formula, system, functional, remark, result
surface reaction Mo(NH₂)Cl₃(ads) → Mo(NH)Cl₃(ads) + H(ads) on the Mo/N-terminated (001) plane of β-Mo₂N, -, rev-vdW-DF2, this method missed its lab check, Ea from the adsorbed reactant 1.25 eV
shorted capacitor of monoclinic (P21/c) Hf0.5Zr0.5O2 (001) between Si-ended CoSi2(001) electrodes, "8 cation planes thick, ordered alloy, clamped to the polar phase's lattice, twofold axis a along the polar phase's long axis, fluorite-type CoSi2 strained to fit the film, abrupt single-domain model", r2SCAN+rVV10, the same calculation in HSE06 missed its lab check; the electrode is strained by up to 5.1%, "mean of the top- and bottom-electrode barrier heights for electrons 0.77 eV; valence band offset to the electrode Fermi level, averaged over both interfaces 3.59 eV"
adsorbed Pd monomer on clean α-Al₂O₃(0001), "adsorption only, no surface reaction", r2SCAN+rVV10, this method missed its lab check, E_bind vs. free atom (> 0 if bound) 1.84 eV
the gas-phase dissociative ionization e⁻ + SiCl2(NMe2) → SiCl(NMe2)⁺ + Cl + 2 e⁻, -, PBE0-D3(BJ)//ωB97X-D3(BJ), not checked against measurements, thermodynamic energy threshold E_thr at 0 K 11.27 eV
the gas-phase dissociative electron attachment e⁻ + SiH3SiH → SiH + SiH3⁻, -, ωB97M-V//ωB97X-D3(BJ), not checked against measurements, thermodynamic energy threshold E_thr at 0 K 1.23 eV
gas-phase reaction Ti(C5Me5)(OMe)3 + NH3 → Ti(C5Me5)(NH2)(OMe)2 + MeOH, -, ωB97M-V//PBE0-D3(BJ), not checked against measurements; the saddle lies below the separated products; the barrier from the reactants' complex may be much higher, "single-step enthalpy barrier at 298 K from separated reactants 55.8 kJ mol⁻¹; one-step free-energy barrier at T = 298 K and p = 1 bar, measured from the isolated reactants 110 kJ mol⁻¹; one-step free-energy barrier at T = 500 K and p = 1 bar, measured from the isolated reactants 143 kJ mol⁻¹; one-step free-energy barrier at T = 700 K and p = 1 bar, measured from the isolated reactants 175 kJ mol⁻¹"
amorphous AlF3, "reaction Al* + 3 F* + 3 SiBr4(g) → Al vacancy + AlBr3(g) + 3 SiFBr3(g) at a top Al atom (originally bonded to 5 F), 1.39 nm² cell", HSE06-D3(BJ)//r2SCAN+rVV10, r2SCAN+rVV10 missed its lab check on which materials etch; one site of one small amorphous model, "overall reaction energy, normalised to the number of atoms removed 3.11 eV"
polar o-ZrO₂ co-doped on the cation sublattice with La (6.25%) and Nb (6.25%), "relaxed lattice parameters and positions (zero stress), one Zr₂₈La₂Nb₂O₆₄ SQS, no configurational averaging", LDA, not checked against measurements, mean electronic dielectric constant 5.58